DFT results

1. SiOCH model surface of methylated a-SiO<sub>2</sub> (2.8 Si-CH<sub>3</sub>/nm², 1.4 OH/nm²), TiBr4 adsorbed on a full inhibitor layer of (dimethylamino)trimethylsilane (bound by SiMe3(NMe2) + H* → SiC3H9* + C2H7N; 0.7 per nm²), A = 1.45 nm² per cell: transition-state theory on ωB97M-V//r2SCAN+rVV10 (remark: not checked against measurements; one patch of a glass that a learned potential made; the slab may have a lower form; with estimated vibrations) lg(k<sub>des</sub>/s⁻¹), molecular desorption, T = 250 °C 12.6
2. clean Cu(111), MoO2Cl2 adsorbed on a full inhibitor layer of acetic acid (bound by AcOH → C2H3O2* + ½ H2; 6.7 per nm²), A = 1.48 nm² per cell: transition-state theory on r2SCAN+rVV10 (remark: not checked against measurements; with estimated vibrations) lg(k<sub>des</sub>/s⁻¹), molecular desorption, T = 250 °C 12.6